First-principles data

compound; symmetry; system; functional; normal traction T_n at rigid opening δ = 0.25 Å [GPa]; normal traction T_n at rigid opening δ = 0.45 Å [GPa]; normal traction T_n at rigid opening δ = 0.55 Å [GPa]; normal traction T_n at rigid opening δ = 0.65 Å [GPa]; normal traction T_n at rigid opening δ = 0.9 Å [GPa]; normal traction T_n at rigid opening δ = 1.4 Å [GPa]
cubic Cu (copper); Fm-3m, No. 225; cleavage through a sheet of Pd on Cu sites in the (100) plane, 3.92 Pd per nm² or 1 per 4 primitive cells of the plane, neutral cell, cut between atomic planes 1.79 Å apart; r2SCAN; 18.3; 23.1; 23.7; 23.3; 20.3; 12.3